First-principles data

crystal & case & theory & remark & result \\
\hline
OH-terminated amorphous SiO$_{2}$ (4.1 OH nm⁻²) & dicarbonyl(methylcyclopentadienyl)(nitrosyl)molybdenum adsorbed on a full inhibitor layer of acetic acid (bound by AcOH + OH* → C2H3O2* + H2O; 3.4 per nm²), cell footprint 1.45 nm² & transition-state theory on r2SCAN+rVV10 & not checked against measurements; one patch of a glass that a learned potential made; the slab has a lower form; with estimated vibrations & Arrhenius activation energy of molecular desorption at 250 °C 0.62 eV; log10 of the prefactor of molecular desorption in s⁻¹ at 250 °C 17.9; log10 of the molecular desorption rate constant in s⁻¹ at 150 °C 10.5; log10 of the molecular desorption rate constant in s⁻¹ at 250 °C 11.9; log10 of the molecular desorption rate constant in s⁻¹ at 350 °C 12.9 \\
bare (100) face of TiN & trimethylindium adsorbed on a full inhibitor layer of aniline (bound by aniline → C6H6N* + ½ H2; 4.5 per nm²), less one molecule per cell,, surface cell area 1.78 nm², p = 10 Pa & transition-state theory on optB88-vdW//r2SCAN+rVV10 & not checked against measurements; with estimated vibrations & log10 of the equilibrium site occupancy (fraction of sites) by the intact molecule at 250 °C, neglecting reactions -4.2 \\
bare W(110) surface & reaction Si2Cl6 → Si2Cl5* + Cl* at a full inhibitor layer of butanethiol (bound by BuSH → C4H9S* + ½ H2; 6.1 per nm²), less one molecule per cell,, surface cell area 1.48 nm², p = 10 Pa & transition-state theory on rev-vdW-DF2//r2SCAN+rVV10 & not checked against measurements; from a constrained structure, not a true saddle; other bonds change too; the inhibitors move aside, over an unknown barrier; the reference layer relaxed to a lower form; with estimated vibrations & log10 of the net rate per site in s⁻¹ at 250 °C, ignoring competing reactions -18.9; log10 of the net rate per site in s⁻¹ at 400 °C, ignoring competing reactions -14.9; log10 of the net rate per site in s⁻¹ at 550 °C, ignoring competing reactions -13.1 \\
OH-terminated amorphous HfO$_{2}$ (6.7 OH nm⁻²) & (cyclopentadienyl)trimethoxohafnium adsorbed on a full inhibitor layer of acetylacetone (enol) (bound by Hacac + OH* → C5H7O2* + H2O; 3.3 per nm²), cell footprint 1.19 nm² & rev-vdW-DF2//r2SCAN+rVV10 & not checked against measurements; one patch of a glass that a learned potential made & molecular ΔE$_{ads}$ (negative for binding) -0.58 eV \\
bare Cu(111) surface & HfI4 adsorbed on a full inhibitor layer of butylphosphonic acid (bound by BuPO3H2 → PC4H10O3* + ½ H2; 5.4 per nm²), surface cell area 1.48 nm², p = 10 Pa & transition-state theory on rev-vdW-DF2//r2SCAN+rVV10 & not checked against measurements; with estimated vibrations & log10 of the equilibrium site occupancy (fraction of sites) by the intact molecule at 250 °C, neglecting reactions -11.7 \\
bare Ru(0001) surface & reaction Hf(NMe2)4 → C8H23HfN4* + H* (by C-H scission; Hf(NMe2)4 = tetrakis(dimethylamido)hafnium) at a full inhibitor layer of butyltrihydroxysilane (bound by Si(nBu)(OH)3 → SiC4H11O3* + ½ H2; 5.1 per nm²), less one molecule per cell,, surface cell area 1.57 nm², p = 10 Pa & transition-state theory on rev-vdW-DF2//r2SCAN+rVV10 & not checked against measurements; from a constrained structure, not a true saddle; the reference layer relaxed to a lower form; with estimated vibrations & log10 k$_{fwd}$ (k$_{fwd}$ in s⁻¹, adsorbed reactant) at 250 °C -16.9 \\